Compound  System  Theory  Remark  Total electron ionization cross section at 100 eV [Å²]  Total electron ionization cross section at 200 eV [Å²]  Total electron ionization cross section at 500 eV [Å²]  Total electron ionization cross section at 1000 eV [Å²]
gaseous InBr3(C2H4)  name: tribromo(ethylene)indium  binary-encounter-Bethe (BEB) theory on G0W0 levels//ωB97X-D3(BJ)  not checked against measurements  20.8  16.1  9.34  5.65
gaseous SbH2Cl  name: chlorodihydridoantimony  binary-encounter-Bethe (BEB) theory on G0W0 levels//ωB97X-D3(BJ)  not checked against measurements  8.41  6.19  3.42  2.02
gaseous BMeCl2  name: dichloro(methyl)borane  binary-encounter-Bethe (BEB) theory on G0W0 levels//ωB97X-D3(BJ)  not checked against measurements  11.1  8.59  4.93  2.96
gaseous HfCl4(thf)  name: tetrachloro(tetrahydrofuran)hafnium  binary-encounter-Bethe (BEB) theory on G0W0 levels//ωB97X-D3(BJ)  not checked against measurements  28.9  22.7  13.2  7.96